Computed values

## the first transition state in the aqueous cleavage of the In-P bond of In(OH)2(H2O)-PH2 (a cluster model of InP) by water, 4 further explicit waters, in pure water, hydrolysis; at this point: 3 H transfers
ωB97M-V/SMD//B3LYP-D4 results
Wiberg bond index of the In–P bond to the leaving group: 0.71
intrinsic atomic orbital partial charge on the central indium atom: 1.44 e
intrinsic atomic orbital (IAO) charge of the departing phosphorus: -0.03 e

## first transition state in the aqueous cleavage of the In-P bond of In(OH)2(H2O)-PH2 (a cluster model of InP) by acid hydrolysis with H3O⁺, 3 further explicit waters, etchant at 1 mol/L, hydrolysis; at this point: H transfer
ωB97M-V/SMD//B3LYP-D4 results
Wiberg bond index of the In–P bond to the leaving group: 0.74
intrinsic atomic orbital partial charge on the central indium atom: 1.48 e
intrinsic atomic orbital (IAO) charge of the departing phosphorus: 0.01 e

## first intermediate in the aqueous oxidation of the In-P bond of In(OH)2(H2O)-PH2 (a cluster model of InP) by H2O2, 3 further explicit waters, etchant at 1 mol/L, multistep oxidation; at this point: with the bond whole and no new group other than water on the metal after the oxidant has split
ωB97M-V/SMD//B3LYP-D4 results
Wiberg bond index of the In–P bond to the leaving group: 0.63
intrinsic atomic orbital partial charge on the central indium atom: 1.43 e
intrinsic atomic orbital (IAO) charge of the departing phosphorus: 0.80 e